DFT results

r2SCAN predicts that Zr₅Sn₃ (P6₃/mcm) has a √⟨u_c²⟩ of Zr at 298 K of 0.077 angstrom, an rms thermal displacement of Zr atoms normal to the c axis at 298 K of 0.074 angstrom, a √⟨u_c²⟩ of Sn at 298 K of 0.079 angstrom and an rms thermal displacement of Sn atoms normal to the c axis at 298 K of 0.069 angstrom.
r2SCAN+U predicts that BaCo(PO4)2 (R-3) has a √⟨u_c²⟩ of O at 298 K of 0.098 angstrom and an rms thermal displacement of O atoms normal to the c axis at 298 K of 0.081 angstrom.
r2SCAN gives SrEr₂S₄ (Pnma) an rms displacement u_rms of S along [100] at T = 298 K of 0.094 angstrom, an rms displacement u_rms of S along [010] at T = 298 K of 0.083 angstrom and a √⟨u_c²⟩ of S at 298 K of 0.090 angstrom.
r2SCAN+U gives SnGeVO₆ (P4₂nm) a √⟨u_c²⟩ of Sn at 298 K of 0.048 angstrom, an rms thermal displacement of Sn atoms normal to the c axis at 298 K of 0.055 angstrom, a √⟨u_c²⟩ of Ge at 298 K of 0.050 angstrom, an rms thermal displacement of Ge atoms normal to the c axis at 298 K of 0.056 angstrom, a √⟨u_c²⟩ of V at 298 K of 0.050 angstrom and an rms thermal displacement of V atoms normal to the c axis at 298 K of 0.059 angstrom.
r2SCAN predicts that DyCo₂Si₂ (I4/mmm) has a √⟨u_c²⟩ of Dy at 298 K of 0.071 angstrom, an rms thermal displacement of Dy atoms normal to the c axis at 298 K of 0.062 angstrom, a √⟨u_c²⟩ of Co at 298 K of 0.064 angstrom, an rms thermal displacement of Co atoms normal to the c axis at 298 K of 0.057 angstrom, a √⟨u_c²⟩ of Si at 298 K of 0.065 angstrom and an rms thermal displacement of Si atoms normal to the c axis at 298 K of 0.062 angstrom.
r2SCAN gives ZrPtAl (P6̄2m) a √⟨u_c²⟩ of Zr at 298 K of 0.076 angstrom, an rms thermal displacement of Zr atoms normal to the c axis at 298 K of 0.073 angstrom, a √⟨u_c²⟩ of Pt at 298 K of 0.077 angstrom, an rms thermal displacement of Pt atoms normal to the c axis at 298 K of 0.070 angstrom, a √⟨u_c²⟩ of Al at 298 K of 0.077 angstrom and an rms thermal displacement of Al atoms normal to the c axis at 298 K of 0.077 angstrom.
r2SCAN gives FeB₂ (Pnma) an rms displacement u_rms of Fe along [100] at T = 298 K of 0.042 angstrom, an rms displacement u_rms of Fe along [010] at T = 298 K of 0.042 angstrom, a √⟨u_c²⟩ of Fe at 298 K of 0.042 angstrom, an rms displacement u_rms of B along [100] at T = 298 K of 0.064 angstrom, an rms displacement u_rms of B along [010] at T = 298 K of 0.057 angstrom and a √⟨u_c²⟩ of B at 298 K of 0.068 angstrom.
r2SCAN predicts that La₇Rh₃ (P6₃mc) has a √⟨u_c²⟩ of La at 298 K of 0.128 angstrom, an rms thermal displacement of La atoms normal to the c axis at 298 K of 0.129 angstrom, a √⟨u_c²⟩ of Rh at 298 K of 0.159 angstrom and an rms thermal displacement of Rh atoms normal to the c axis at 298 K of 0.144 angstrom.